1. VSnS$_2$Se$_2$, 2D form, uniaxial strain ε$_{yy}$ = +1.5%, y in-plane and ⊥ shortest lattice vector: AM05 workfunction 5.5 eV
2. FeI2, sheet, -1.2% biaxial strain in its plane: PW91 workfunction 5.0 eV
3. TiVS2Se2, sheet: PBEsol workfunction 5.3 eV
4. TiSSe, 2D form: PBEsol workfunction 5.5 eV